DFT results

Na5CuO2Te (space group P4/mmm, #123), +2.4% [100]/[001] shear strain by PBEsol -> hole effective mass mh* harmonically averaged over directions 1.177 m0, strain energy per atom 0.390 meV/atom, shear stress τ 0.257 GPa
SbPbF7 (space group P-1, #2), under an applied pressure of 2 GPa by HSE06 -> electron effective mass m* 1.02 m0
TiMo2Si3Ge3 (space group C2, #5), [010] axis strained uniaxially by +1.2% by mBEEF -> calculated bandgap 0.00 eV
ScTiNi4Al2 (space group P-6m2, #187) by PBEsol -> volume 13.5 A^3/atom
Bi3SbSeTe5 (space group R3m, #160) by PET-OMat-S+D3(BJ) (machine-learned potential) -> frequency of the lowest Γ-point optical mode (negative values denote imaginary frequencies) 18.37 cm⁻¹
Mg2MoInO6 (space group R3, #146), +2% biaxial strain parallel to (0001) by PBEsol+U -> highest spin magnetic moment among all atomic sites 1.060 μB
Hf2ZrGeO8 (space group Cmmm, #65) by LDA (remark: doubtful: it includes the strain energy of another functional's geometry) -> ΔEf -3.35 eV atom⁻¹
Ca2Al2O5 (dicalcium aluminate) (space group Ima2, #46) by MGGAC -> calculated Eg^dir 4.627 eV